Calculated properties

* amorphous InGaZnO4 (a-InGaZnO4), H atom (neighbours Ga at 1.55 Å (which has 3 O); nearest O at 2.72 and 2.81 Å) at interstitial H (charge -1; as H on metal; nearest metals Ga at 1.6 Å, Zn at 2.9 Å, Ga at 3.2 Å, In at 3.2 Å and Ga at 3.3 Å): LAK on r2SCAN geometries (remark: such values missed their lab check, which had only other elements; a learned potential made the glass; usually not the lowest form at this charge) NQCC C_Q for ²H 0.080 MHz, quadrupolar asymmetry 0.04